V<sub>3</sub>MoC<sub>4</sub> (vanadium molybdenum carbide) (P4/mmm, tetragonal) by DFT-PBEsol => elastic constant C44 180.8 GPa, Poisson's ratio (Hill average) 0.234, longitudinal speed of sound in a polycrystal 9.616 km/s, transverse speed of sound in a polycrystal 5.665 km/s, elastic Debye temperature 894.1 K